compound	symmetry	case	theory	remark	electron effective mass [m_e]
MoSeTe	P-3m1	atomically thin sheet, 1 ML	DFT (LDA)	-	0.59
LaYScAlO6	I-4	-	DFT-PBEsol	-	0.80
Ba2SrCaTi4O12	I4/mmm	-	DFT-PBE	-	0.58
NbMoReS6	Cm	atomically thin sheet, layer count 3	r²SCAN+D3(BJ)	-	0.69
Al2BP3	Pm	-	PW91	doubtful	0.42
Au6CdZrS6	R3	-	WC	-	0.48
Cs3KAg4O4	Imm2	-	DFT-PBEsol	-	0.44
RbNa3F4	Pm-3m	-	DFT-PBEsol	-	0.55
HfGeSi4N8	R3m	-	GFN1-xTB (tight binding)	-	1.31
Na2CoSnO4	C2/m	-	DFT-PBE	doubtful	0.87
ordered InSe0.5S0.5	P-3m1	atomically thin sheet, layer count 3	PBE+D3(BJ)	-	0.17
SnSiGe2O8	C2	-	DFT-r2SCAN	-	0.53
CdSnO3	C2/m	-	DFT-PBE	-	0.17
Cd2Zn2SnGeO8	Pmm2	-	PBE+D3(BJ)	-	0.15
ScAlTaNbO8	P2	-	DFT-PBE	-	2.49
WMoS2Se2	Pm	atomically thin sheet, layer count 2	DFT (LDA)	-	0.46